1. cubic SRO: DFT (PBEsol) density of states within about 0.4 eV of the Fermi level 0.621 states/eV per atom, spin polarisation near the Fermi level 2.80 %, largest spin moment on one atom 0.822 μB [experiment: SrRuO3 (perovskite, Pnma): ordered moment = 1.4 μB (for Ru, neutron diffraction)]
2. La3Y2LuSe3S3 (space group Cm): optB86b-vdW density of states within about 0.4 eV of the Fermi level 0.484 states/eV per atom
3. SnPb5S5Te (space group #156), -2% biaxial strain in the (11-20) plane: optB88-vdW density of states within about 0.4 eV of the Fermi level 0.066 states/eV per atom
4. Ta3MgB8 (space group #191): DFT (r2SCAN) density of states within about 0.4 eV of the Fermi level 0.227 states/eV per atom
5. Ca3Sr2Ba (space group #123): optB88-vdW density of states within about 0.4 eV of the Fermi level 1.316 states/eV per atom
6. Mo2RuIr5Al4 (space group I4/mmm): BEEF-vdW density of states within about 0.4 eV of the Fermi level 0.328 states/eV per atom
7. PbSnGeSi (space group #24): hybrid DFT (HSE06) density of states within about 0.4 eV of the Fermi level 0.068 states/eV per atom
8. Pt3PdS8 (space group #164): rVV10 density of states within about 0.4 eV of the Fermi level 0.211 states/eV per atom, highest zone-centre vibration of the computed cell 324.9 cm⁻¹, energy of mixing from PdS2 and PtS2 in the P-3m1 structure 1.484 meV/atom
9. LaAgPt2Zn2 (space group Cccm): r²SCAN+SOC (remark: doubtful) density of states within about 0.4 eV of the Fermi level 0.422 states/eV per atom
10. Sn4AuNi (space group #123): optB88-vdW density of states within about 0.4 eV of the Fermi level 0.475 states/eV per atom
11. TiHfP (space group #129): DFT-LDA density of states within about 0.4 eV of the Fermi level 0.540 states/eV per atom
12. NbTiZrN3 (space group #107): AM05 density of states within about 0.4 eV of the Fermi level 0.440 states/eV per atom
13. Ag2CuAl (space group P4/mmm): HISS density of states within about 0.4 eV of the Fermi level 0.243 states/eV per atom, highest zone-centre vibration of the computed cell 254.8 cm⁻¹
14. GaAl2CuLa (space group #42): HISS density of states within about 0.4 eV of the Fermi level 0.238 states/eV per atom, highest zone-centre vibration of the computed cell 308.2 cm⁻¹
15. Ta2VIr3Rh3Zn3 (space group Imm2): DFT (PBEsol) density of states within about 0.4 eV of the Fermi level 0.435 states/eV per atom, shear modulus (Hill average) 100.6 GPa, Young's modulus (Hill average) 267.0 GPa, highest zone-centre vibration of the computed cell 230.1 cm⁻¹, energy of mixing from TaIrRhZn and VIrRhZn in the I-4m2 structure 1.721 meV/atom, Poisson's ratio (Hill average) 0.327
16. Mo2W4C3Si3 (space group #156): TM density of states within about 0.4 eV of the Fermi level 0.444 states/eV per atom
17. ruthenium aluminide (space group #123): DFT (r2SCAN) density of states within about 0.4 eV of the Fermi level 0.734 states/eV per atom
18. Nb6CN2 (space group #162): DFT (PBEsol) density of states within about 0.4 eV of the Fermi level 0.372 states/eV per atom, shear modulus (Hill average) 127.9 GPa, Young's modulus (Hill average) 331.5 GPa, elastic constant C11 436.0 GPa, elastic constant C12 181.8 GPa, elastic constant C13 188.8 GPa
19. Pt2PdZrSc2 (space group #15), +1% biaxial strain in the (001) plane: DFT (PBEsol) density of states within about 0.4 eV of the Fermi level 0.524 states/eV per atom, energy relative to the unstrained cell 2.780 meV/atom, mean in-plane stress, positive in tension 2.436 GPa
20. Y6LuScO2 (space group Fm-3m): DFT (PBEsol) density of states within about 0.4 eV of the Fermi level 1.090 states/eV per atom, shear modulus (Hill average) 29.65 GPa, Young's modulus (Hill average) 78.02 GPa, highest zone-centre vibration of the computed cell 315.1 cm⁻¹, energy of mixing from Y3ScO and Y3LuO in the Pm-3m structure 0.727 meV/atom, Poisson's ratio (Hill average) 0.316
21. Ga3Ba2Si (space group #191), -2% biaxial strain in the (11-20) plane: DFT-LDA density of states within about 0.4 eV of the Fermi level 0.485 states/eV per atom
22. CSi11 (space group #156): optB88-vdW density of states within about 0.4 eV of the Fermi level 0.072 states/eV per atom
23. VTa3Ti2C4 (space group #5): DFT (r2SCAN) density of states within about 0.4 eV of the Fermi level 0.437 states/eV per atom, highest zone-centre vibration of the computed cell 758.9 cm⁻¹, energy of mixing from TiTa2C2 and TiV2C2 in the Immm structure 15.91 meV/atom
24. Cu4SiGeTe6 (space group #8): DFT (r2SCAN) density of states within about 0.4 eV of the Fermi level 0.196 states/eV per atom
25. Ge5C (space group #4), +4.5% uniaxial strain along [010], other dimensions held: DFT (PBEsol) density of states within about 0.4 eV of the Fermi level 0.328 states/eV per atom
26. Ag8BC3 (space group Pm-3m): r²SCAN+rVV10 density of states within about 0.4 eV of the Fermi level 0.488 states/eV per atom
27. NiCuAg3 (space group Cm): DFT (r2SCAN) density of states within about 0.4 eV of the Fermi level 0.533 states/eV per atom, highest zone-centre vibration of the computed cell 197.0 cm⁻¹, energy of mixing from NiCu4 and NiAg4 in the I4/m structure 64.45 meV/atom
28. Ru6ScP4 (space group #187): MS-B86bl density of states within about 0.4 eV of the Fermi level 0.432 states/eV per atom
29. In3AlCuAg (space group #24): DFT (PBEsol) density of states within about 0.4 eV of the Fermi level 0.337 states/eV per atom, highest zone-centre vibration of the computed cell 221.4 cm⁻¹, energy of mixing from AgCuIn4 and AgCuAl4 in the P4/mmm structure 35.16 meV/atom
30. Ga3Ta (space group #69): DFT (PBEsol) (remark: doubtful: it relaxed to a cell whose proportions differ from the given one's by over 8%) density of states within about 0.4 eV of the Fermi level 0.247 states/eV per atom, highest zone-centre vibration of the computed cell 244.9 cm⁻¹
31. Cd2GeSn3Se6 (space group #12): HISS density of states within about 0.4 eV of the Fermi level 0.089 states/eV per atom
32. Cu4ScY3Si4 (space group #12): BEEF-vdW density of states within about 0.4 eV of the Fermi level 0.409 states/eV per atom